Calculated properties

## hcp Ni [P6₃/mmc, no. 194], 600 K
r²SCAN results
remark: metallic, and in good metals electrons carry most of the heat; by PBEsol, their part is 310 W/(m K) at 300 K; the lattice part leaves out scattering by electrons, so may be too high
lattice component of thermal conductivity (κl): 8.8 W/m·K
lattice contribution to thermal conductivity in the isotopically pure limit: 9.1 W/m·K
κL at 100 nm grain size: 7.9 W/m·K
lattice heat diffusivity: 2.3 mm²/s
constant-volume volumetric heat capacity ρc_v: 3.85 MJ/(m³ K)
anharmonic phonon line width in % of frequency (heat-capacity-weighted average): 2.4

## zinc-blende MnTe, 300 K
r²SCAN+rVV10 results
lattice component of thermal conductivity (κl): 9.2 W/m·K
lattice contribution to thermal conductivity in the isotopically pure limit: 9.5 W/m·K
κL at 100 nm grain size: 3.4 W/m·K
lattice heat diffusivity: 7.1 mm²/s
constant-volume volumetric heat capacity ρc_v: 1.29 MJ/(m³ K)
anharmonic phonon line width in % of frequency (heat-capacity-weighted average): 1.4
expt.: MnTe (P63/mmc): thermal conductivity 0.013 W/(cm K) (298 K, stoichiometric)

## MgTiF₆ [R3̄, no. 148], 300 K
r²SCAN results
lattice thermal conductivity along the a axis: 3.8 W/m·K
κ_lat (b axis): 3.8 W/m·K
κL along c: 4.8 W/m·K

## NaAlTe₂ [I4/mcm, no. 140], 300 K
r²SCAN+rVV10 results
lattice component of thermal conductivity (κl): 1.0 W/m·K
lattice contribution to thermal conductivity in the isotopically pure limit: 1.0 W/m·K
κL at 100 nm grain size: 0.90 W/m·K
lattice heat diffusivity: 0.74 mm²/s
constant-volume volumetric heat capacity ρc_v: 1.37 MJ/(m³ K)
anharmonic phonon line width in % of frequency (heat-capacity-weighted average): 6.8

## KNaTiO3 [C2/c], at 300 K
r²SCAN results
lattice component of thermal conductivity (κl): 4.1 W/m·K
lattice contribution to thermal conductivity in the isotopically pure limit: 4.1 W/m·K
κL at 100 nm grain size: 3.4 W/m·K
lattice heat diffusivity: 1.7 mm²/s
constant-volume volumetric heat capacity ρc_v: 2.33 MJ/(m³ K)
anharmonic phonon line width in % of frequency (heat-capacity-weighted average): 3.1

## CrMoO₃ [R3̄, no. 148], 600 K
r²SCAN+U results
lattice component of thermal conductivity (κl): 15 W/m·K
lattice contribution to thermal conductivity in the isotopically pure limit: 15 W/m·K
κL at 100 nm grain size: 8.5 W/m·K
lattice heat diffusivity: 4.1 mm²/s
constant-volume volumetric heat capacity ρc_v: 3.52 MJ/(m³ K)
anharmonic phonon line width in % of frequency (heat-capacity-weighted average): 1.5

## tetragonal PtS, 600 K
r²SCAN results
lattice component of thermal conductivity (κl): 33 W/m·K
lattice contribution to thermal conductivity in the isotopically pure limit: 34 W/m·K
κL at 100 nm grain size: 17 W/m·K
lattice heat diffusivity: 15 mm²/s
constant-volume volumetric heat capacity ρc_v: 2.14 MJ/(m³ K)
anharmonic phonon line width in % of frequency (heat-capacity-weighted average): 0.51

## Ba₃Al₂N₄ [Pnna, no. 52], 300 K
r²SCAN results
lattice component of thermal conductivity (κl): 3.0 W/m·K
lattice contribution to thermal conductivity in the isotopically pure limit: 3.0 W/m·K
κL at 100 nm grain size: 2.6 W/m·K
lattice heat diffusivity: 1.6 mm²/s
constant-volume volumetric heat capacity ρc_v: 1.87 MJ/(m³ K)
anharmonic phonon line width in % of frequency (heat-capacity-weighted average): 2.0

## ZnCr₂Se₂S₂ [F4̄3m, no. 216], 300 K
r²SCAN results
lattice component of thermal conductivity (κl): 13 W/m·K
lattice contribution to thermal conductivity in the isotopically pure limit: 14 W/m·K
κL at 100 nm grain size: 5.0 W/m·K
lattice heat diffusivity: 6.9 mm²/s
constant-volume volumetric heat capacity ρc_v: 1.95 MJ/(m³ K)
anharmonic phonon line width in % of frequency (heat-capacity-weighted average): 0.72

## MgZnNiF₆ [P3̄1c, no. 163], 600 K
r²SCAN+U results
lattice thermal conductivity along the a axis: 3.5 W/m·K
κ_lat (b axis): 3.5 W/m·K
κL along c: 3.1 W/m·K

## Ba2Sc2O5 [Pnma], at 300 K
r²SCAN results
lattice component of thermal conductivity (κl): 2.9 W/m·K
lattice contribution to thermal conductivity in the isotopically pure limit: 2.9 W/m·K
κL at 100 nm grain size: 2.1 W/m·K
lattice heat diffusivity: 1.4 mm²/s
constant-volume volumetric heat capacity ρc_v: 2.12 MJ/(m³ K)
anharmonic phonon line width in % of frequency (heat-capacity-weighted average): 3.5

## WRh3 [P63/mmc], at 600 K
r²SCAN results
remark: metallic, and in good metals electrons carry most of the heat; by r2SCAN, their part is 34 W/(m K) at 300 K; the lattice part leaves out scattering by electrons, so may be too high
lattice component of thermal conductivity (κl): 6.8 W/m·K
lattice contribution to thermal conductivity in the isotopically pure limit: 6.9 W/m·K
κL at 100 nm grain size: 5.7 W/m·K
lattice heat diffusivity: 2.4 mm²/s
constant-volume volumetric heat capacity ρc_v: 2.90 MJ/(m³ K)
anharmonic phonon line width in % of frequency (heat-capacity-weighted average): 1.2

## Tl₂Ag₂US₄ [C2/m, no. 12], 300 K
r²SCAN results
lattice component of thermal conductivity (κl): 0.49 W/m·K
lattice contribution to thermal conductivity in the isotopically pure limit: 0.49 W/m·K
κL at 100 nm grain size: 0.45 W/m·K
lattice heat diffusivity: 0.30 mm²/s
constant-volume volumetric heat capacity ρc_v: 1.61 MJ/(m³ K)
anharmonic phonon line width in % of frequency (heat-capacity-weighted average): 6.8

## ScGeMoO₆ [P4₂nm, no. 102], 600 K
r²SCAN+U results
lattice thermal conductivity along the a axis: 5.6 W/m·K
κ_lat (b axis): 5.6 W/m·K
κL along c: 5.5 W/m·K

## V5S8 [C2/m], at 300 K
r²SCAN results
lattice component of thermal conductivity (κl): 6.8 W/m·K
lattice contribution to thermal conductivity in the isotopically pure limit: 6.8 W/m·K
κL at 100 nm grain size: 4.3 W/m·K
lattice heat diffusivity: 3.3 mm²/s
constant-volume volumetric heat capacity ρc_v: 2.09 MJ/(m³ K)
anharmonic phonon line width in % of frequency (heat-capacity-weighted average): 1.1

## Sr₄Zr₄O₁₁ [Pm, no. 6], 300 K
r²SCAN results
lattice component of thermal conductivity (κl): 2.5 W/m·K
lattice contribution to thermal conductivity in the isotopically pure limit: 2.5 W/m·K
κL at 100 nm grain size: 2.1 W/m·K
lattice heat diffusivity: 1.1 mm²/s
constant-volume volumetric heat capacity ρc_v: 2.36 MJ/(m³ K)
anharmonic phonon line width in % of frequency (heat-capacity-weighted average): 3.8

## BaCaSn [P4/nmm, no. 129], 600 K
r²SCAN results
lattice thermal conductivity along the a axis: 1.1 W/m·K
κ_lat (b axis): 1.1 W/m·K
κL along c: 0.86 W/m·K

## BaCaVO(PO₄)₂ [P2₁/c, no. 14], 600 K
r²SCAN+U results
lattice thermal conductivity along the a axis: 0.99 W/m·K
κ_lat (b axis): 1.0 W/m·K
κL along c: 1.1 W/m·K

## SrAg(SeO3)2 [C2/c], at 300 K
r²SCAN results
lattice thermal conductivity along the a axis: 1.6 W/m·K
κ_lat (b axis): 2.7 W/m·K
κL along c: 2.4 W/m·K

## ZrRhAs [F-43m], at 300 K
r²SCAN results
lattice component of thermal conductivity (κl): 23 W/m·K
lattice contribution to thermal conductivity in the isotopically pure limit: 23 W/m·K
κL at 100 nm grain size: 14 W/m·K
lattice heat diffusivity: 11 mm²/s
constant-volume volumetric heat capacity ρc_v: 2.08 MJ/(m³ K)
anharmonic phonon line width in % of frequency (heat-capacity-weighted average): 0.31

## Zn2GeSiN4 [I-4], at 600 K
r²SCAN results
lattice component of thermal conductivity (κl): 22 W/m·K
lattice contribution to thermal conductivity in the isotopically pure limit: 23 W/m·K
κL at 100 nm grain size: 9.4 W/m·K
lattice heat diffusivity: 6.6 mm²/s
constant-volume volumetric heat capacity ρc_v: 3.41 MJ/(m³ K)
anharmonic phonon line width in % of frequency (heat-capacity-weighted average): 1.3

## SrSO3 [P21/m], at 300 K
r²SCAN results
lattice thermal conductivity along the a axis: 3.0 W/m·K
κ_lat (b axis): 2.4 W/m·K
κL along c: 2.1 W/m·K

## HgCdTeSe [R3m, no. 160], 300 K
r²SCAN+rVV10 results
lattice thermal conductivity along the a axis: 1.0 W/m·K
κ_lat (b axis): 1.0 W/m·K
κL along c: 0.70 W/m·K

## Gd₇YO₁₂ [I2₁2₁2₁, no. 24], 600 K
r²SCAN results
lattice thermal conductivity along the a axis: 4.6 W/m·K
κ_lat (b axis): 4.6 W/m·K
κL along c: 4.5 W/m·K